Computed values

crystal	case	functional	remark	ε(+3/+1) − E_VBM (orthorhombic Hf0.5Zr0.5O2) [eV]	ε(+1/-1) − E_VBM (orthorhombic Hf0.5Zr0.5O2) [eV]
O vacancy with added N near the interface of orthorhombic Hf0.5Zr0.5O2(100) on amorphous SiO2	0.7 Å into the orthorhombic Hf0.5Zr0.5O2 from interface 1	r2SCAN	one site in one model; includes a wider rearrangement of the stack; the same calculation in HSE06 missed its lab check	1.59	2.02